{"compound": "FeRh2Ge (iron rhodium germanide)", "space_group": "I4/mmm, no. 139", "system": "parallel spin configuration", "method": "LDA", "total magnetic moment per atom [μB per atom]": 0.86, "lab value": "FeRh2Ge (L21 type, tetragonally distorted, I4/mmm): saturation moment per atom = 0.547 μB (77 K, in 3 kOe field, may be unsaturated)"}
{"compound": "C2Si3", "space_group": "Imma", "method": "r2SCAN", "density of states within about 0.2 eV of the Fermi energy [states/eV per atom]": 0.180}
{"compound": "Mg4La2PtCd", "space_group": "Amm2", "method": "HSE06", "compression modulus [GPa]": 50}
{"compound": "Li3NpS4 (lithium neptunium sulfide)", "space_group": "Pmmm, no. 47", "method": "MACE-MPA-0 (machine-learned potential)", "average volume per atom [Å³/atom]": 19.3}